At the GGA-PBEsol level, monoclinic Ti₂Na₂AgKO₆ (C2) shows an average bond length from K to its 4 closest atoms of 2.780 angstrom and an average bond length from Ag to its 4 closest atoms of 2.660 angstrom.